DFT results

MgMnCu2N (P4/mmm) was studied in TPSS, where its heat of formation equals 0.09 eV/atom.

Within mBEEF, the tantalum niobium tungsten selenide TaNb$_{2}$WSe$_{8}$ (P$\bar{6}$m2) (remark: doubtful: it includes the strain energy of another functional's geometry) is found to have a heat of formation of -0.69 eV/atom.

intermetallic Ir$_{4}$ZnGa$_{3}$ (P4/mmm) was studied in LDA (remark: doubtful: it includes the strain energy of another functional's geometry), where its heat of formation equals -0.38 eV/atom.

intermetallic TiMoPt$_{4}$ (Pmmm) was studied in r2SCAN, where its heat of formation equals -0.68 eV/atom.

CI$_{3}$F$_{3}$Ge (C2/m) was studied in SevenNet-l3i5+D3(BJ) (machine-learned potential), where its heat of formation equals -1.07 eV/atom.

Within r2SCAN, Ca$_{2}$CdSbBi (Cmc2$_{1}$) is found to have a heat of formation of -0.88 eV/atom.

Within optB86b-vdW, TiZrCN (P4mm) is found to have a heat of formation of -1.43 eV/atom.

Within LDA, intermetallic Zr$_{2}$Ag (Cmmm) (remark: doubtful: it includes the strain energy of another functional's geometry) is found to have a heat of formation of 0.00 eV/atom.

Within PET-OMat-S (machine-learned potential), intermetallic TaHg$_{3}$ (P$\bar{6}$m2) is found to have a heat of formation of 0.35 eV/atom.

Within RPA@r²SCAN, CaCu2Al (R-3m) is found to have a heat of formation of -0.22 eV/atom.

Within LDA, the barium strontium zirconium oxide BaSrZr$_{2}$O$_{6}$ (Amm2) (remark: doubtful: it includes the strain energy of another functional's geometry) is found to have a heat of formation of -3.66 eV/atom.

KBaAgHfS$_{4}$ (P$\bar{4}$2c) was studied in MS1, where its heat of formation equals -1.38 eV/atom.